Crystal  Symmetry  System  Method  Result
In4SbSe3  I4/mmm  (100) surface, 8.8 Å film  r2SCAN+D3(BJ)  specific surface energy 0.48 J/m²
V2Nb2CN3(11-20) slab  P3m1  7.2 Å slab  DFT-PBEsol  DOS near EF (about ±0.2 eV) 0.540 states/eV per atom; degree of spin polarisation around EF 13.47 %; highest spin magnetic moment among all atomic sites 0.907 μB
Au2Ag2AsF  Fdd2  -  SevenNet-l3i5 (machine-learned potential)  E_f -0.15 eV per atom
Cu2Ni3  R-3m  -  PET-OMat-S (machine-learned potential)  V/N 11.1 Å³/atom